reduced-density amorphous InGaZnO₄ (ρ = 4.75 g cm⁻³), H atom (of a hydroxyl; nearest O at 0.963 and 3.31 Å; its O has Zn at 1.96 Å (which has 4 O), Zn at 2.02 Å (4 O), In at 2.52 Å (5 O)) at interstitial H (charge +1; as a hydroxyl; nearest metals Zn at 2.6 Å, Zn at 2.6 Å and In at 3.1 Å) | DFT-r2SCAN (remark: such values missed their lab check, which had only other elements; a learned potential made the glass) | ²H C_Q: 0.312 MHz | quadrupole asymmetry parameter η: 0.03
the reaction CHOH* → COH* + H* on Cu(111) | r2SCAN+rVV10//rev-vdW-DF2 (remark: not checked against measurements) | reaction energy with each species adsorbed separately: -0.03 eV
asymmetric 43.1° grain boundary (3 -15 5)/(13 -9 3) (Σ37) in fluorite CoSi2 | PBEsol + Landauer transport (remark: the same calculation in r2SCAN missed its lab check on pure metals' clean boundaries) | RA product: 2.80 fΩ m² | mean electron reflectivity seen from the (3 1̄5 5) grain: 69.4 % | mean electron reflectivity seen from the (13 9̄ 3) grain: 69.5 % | Landauer–Büttiker conductance per unit area: 0.2476 ×10¹⁵ S/m²
In₂O₃ in the amorphous state, In atom (bonded to 5 O; 2.95 Å from the defect) at an O vacancy (charge +2; the missing O was bonded to 4 In; nearest metals In at 2.2 Å, In at 2.5 Å, In at 2.9 Å, In at 3.0 Å and In at 3.6 Å) | DFT-r2SCAN (remark: not checked against measurements; a learned potential made the glass; without the cell's charged background, about 0.2 eV higher per unit of positive charge; with the core hole its sign may differ) | initial-state In 1s core-level binding energy shift relative to the In average in the defect-free film: 0.15 eV | initial-state In 1s core-level binding energy shift relative to the same atom in the defect-free structure: 0.25 eV
α-quartz silicon dioxide, interstitial F (Fᵢ) diffusion, path: the lowest for long-range travel along one line, charge -1 | DFT-PBEsol (remark: a rival form or path lies close; not checked against measurements) | lowest eigenvalue of the saddle-point elastic dipole tensor relative to the orientation-averaged ground state (positive for lattice expansion): -5.6 eV | intermediate principal value of the saddle-point elastic dipole tensor relative to the orientation-averaged ground state (positive = expansive): -1.8 eV | highest principal value of the activation elastic dipole tensor (saddle point minus orientation-averaged ground state, positive for expansion): 4.5 eV
monoclinic (P21/c) ZrO2 with Mo on 6.25% of the cation sites and compensating vacancies on 3.12% of the cation sites, stress-free, one quasi-random Zr29Mo2O64 cell | DFT-PBEsol (remark: not checked against measurements) | energy above the polar orthorhombic phase (Pca2_1): -50.8 meV per formula unit
cleavage of the Cu(N₂)–Cl bond in gas-phase CuCl(N₂) | CCSD(T)//ωB97X-D3(BJ) (remark: not checked against measurements; a ligand is only loosely held, with no true bond) | energy required to break the bond at T = 0 K: 4.94 eV
Mo in Im-3m, Ta on Mo's site at the 1/2⟨111⟩ 71° mixed dislocation, Burgers vector 1/2⟨111⟩, line along ⟨111⟩, glide plane (110), one defect per 8.1 Å of line | DFT-PBEsol | nearest-neighbor distance of Ta at the dislocation core: 2.72 Å | Loewdin partial charge of the tantalum atom at the dislocation core: 0.08 e | separation between the most favourable binding site and the centre of the dislocation core: 2.4 Å | Voronoi excess volume of its most favourable core site before segregation: 12.4 %
monolayer SnS2 on a polar monolayer of CuInP2Se6, √3×√3 on 1×1 cells, rotated by 30°, the polar layer strained to fit, as the polar layer's dipole switches from away from SnS2 to toward it | HSE06-D3(BJ) on r2SCAN+rVV10 geometries (remark: not checked against measurements) | change in electrostatic potential difference (top vacuum minus bottom vacuum): 0.695 V
ZrO₂, polar orthorhombic phase (Pca21), (001) film, εxx = εyy = -1% | DFT-PBEsol (remark: not checked against measurements) | a lattice parameter: 5.204 Å | b-axis lattice parameter: 5.000 Å | unit-cell dimension along the c axis: 5.105 Å
amorphous multicomponent oxide with In, Ga and Zn cations in a mole ratio of 3:1:2, O atom (bonded to 3 In and 1 Zn at 1.95 to 2.25 Å), quenched sample no. 2, free of defects | HSE06 on r2SCAN geometries (remark: such values missed their lab check; a learned potential made the glass) | ¹⁷O quadrupolar coupling constant C_Q: -1.91 MHz
Nb_Hf in free-standing monolayer 1T-HfS₂ | dielectric-dependent range-separated hybrid r2SCAN | most positive thermodynamically stable charge: 1 e | lower end of the range of stable charges: -2 e